crystal	symmetry	case	method	remark	energy of formation [eV]
SeTe₇Zn₈	Cm, no. 8	neutral Zn interstitial (Znᵢ), pure-element reservoirs, 32-atom supercell	PET-OMAD-S (machine-learned potential)	-	1.53
In5GaP3As3	Pm	neutral In vacancy (site 2 of 5), 24-atom cell, from the pure elements	r2SCAN+rVV10	doubtful	3.70